When Co₂(OH)₃Br (C2/m, no. 12) is calculated with r2SCAN+U shifted to the HSE06 gap, the energy at which direct absorption first reaches 1 per micrometre is 4.70 eV, the calculated absorption threshold measured from the band-gap energy is 0.40 eV, the energy at which direct absorption first reaches 10 per micrometre is 6.06 eV, the optical absorption coefficient for vertical transitions at a wavelength of 589 nm is 0.00 per μm and the maximum theoretical PV efficiency for a 0.5-micrometer-thick absorber (direct absorption only) is 0.0 %.